[PBEsol] K2C4N4IBr [C2/m, #12] (remark: doubtful: the cell and its end members may not have kept one structure): ΔE_mix vs. C2/m KC2N2I and C2/m KC2N2Br = 0.800 meV atom⁻¹